formula & system & method & remark & result \\
\hline
interstitial O$_2$ in a-InGaZnO$_4$ (cooling rate 3 K/ps) & at a site beside a void where it rests at charge 0 as a triplet O2 molecule, with O bonded to In at 2.58 Å, and O bonded to no metal & DD-PBE0 & a learned potential made the glass; not checked against measurements, and a related check on crystals missed; one site in one model & effective correlation energy U 0.29 eV \\
C on Si's site near the interface of nitrided SiO2 on 4H-SiC(11-20) & 3.7 Å into the 4H-SiC from interface 2, at a site bonded to 4 C & TASK & one site in one model; the same calculation in HSE06 missed its lab check & effective correlation energy U_eff at charge state 0 3.16 eV; effective correlation energy U_eff at charge state -1 0.22 eV \\